First-principles data

harmonic transition-state theory on optB88-vdW//rev-vdW-DF2 run on *MoO2I → *MoOI + *O over Mo(110) (remark: the same calculation in rev-vdW-DF2 missed its lab check on barriers; the saddle has no imaginary mode on a rigid slab; an earlier saddle may be higher) finished: log10 of the reverse rate constant in s⁻¹ at 300 °C, per site at unit coverages = 6.7